Calculated properties

formula	system	theory	remark	result
In-doped wurtzite Zn0.67Mg0.33O with In on 4.17% of cation sites and charge-compensating vacancies on 2.08% of cation sites	σ = 0, monodomain, single SQS configuration, Zn29Mg16In2O48	DFT-LDA	the same calculation in r2SCAN+rVV10 missed its lab check	piezoelectric constant d31 -9.1 pm/V; piezoelectric constant d15 -10.9 pm/V
polar Pca2₁ phase of Hf0.5Zr0.5O2 with 6.25 cat.% Ag and compensating vacancies on 4.69% of O sites	stress-free, one Hf15Zr15Ag2O61 SQS, monodomain, 1 = long axis, 3 = polarization direction with fluorite as the nonpolar reference	HSE06 hybrid DFT	not checked against measurements	piezoelectric constant d31 6.9 pm/V; piezoelectric constant d32 -5.9 pm/V; piezoelectric constant d15 7.1 pm/V; piezoelectric constant d24 13.1 pm/V